crystal & symmetry & system & functional & result \\
\hline
ScZrSnN & P-3m1 & on the lattice of ScTiSnN & HSE06 hybrid DFT & calculated VBM–CBM gap 0.00 eV \\
Lu2RuNi3 & R-3m, No. 166 & -3.6% isotropic strain within the (10-10) plane & r2SCAN+rVV10+SOC & N(E) within ~0.2 eV of EF 0.861 states/eV per atom \\